[r²SCAN+U] Na2AgMnCl5 (space group Cmc2_1, No. 36): minimum manganese–chlorine bond distance d_min = 2.42 Å, minimum silver–chlorine bond distance d_min = 2.50 Å, minimum sodium–chlorine bond distance d_min = 2.73 Å
[r2SCAN meta-GGA] Y2RuGeSi (space group C2/m, No. 12): main component Vzz of the EFG tensor at Ru = 3.61 ×10²¹ V/m², quadrupole asymmetry parameter for ruthenium = 0.82, Ru NQCC (absolute value) = 40.1 MHz, highest NQR transition frequency for Ru = 10.9 MHz, main component Vzz of the EFG tensor at Ge = 9.76 ×10²¹ V/m², quadrupole asymmetry parameter for germanium = 0.42